DFT results

Crystal; Space group; Case; Functional; Remark; log10 of the argon solubility (atoms per host atom) at 100 °C; log10 of the argon solubility (atoms per host atom) at 400 °C; log10 of the argon solubility (atoms per host atom) at 800 °C
cubic titanium carbide; #225; argon interstitial, kick-out configuration with Ar on the C site, P_Ar = 1 bar, in the absence of compound formation; PBEsol on rescaled r2SCAN geometries; "not checked against measurements; the lowest interstitial has a host atom off its site, which may take a high barrier to reach"; -126.0; -72.5; -47.6
hexagonal pentatitanium trisilicide; #193; argon interstitial, in equilibrium with argon at 1 bar, assuming no compound precipitates; PBEsol on rescaled r2SCAN geometries; not checked against measurements; -68.0; -41.0; -28.5
cubic cobalt; #225; one argon atom captured by a single vacancy, FM, thermal-equilibrium vacancies, p_Ar = 1 bar, compound formation neglected; RPBE; not checked against measurements; -111.2; -64.3; -42.5
cubic trinickel silicide; #221; argon interstitial, kick-out configuration with Ar on the Si site, P_Ar = 1 bar, in the absence of compound formation; r2SCAN meta-GGA; "not checked against measurements; the lowest interstitial has a host atom off its site, which may take a high barrier to reach; in the undisturbed crystal it would dissolve less, bind to vacancies more strongly and perhaps move faster; the small cell strains the interstitial, raising its energy"; -165.6; -94.2; -61.1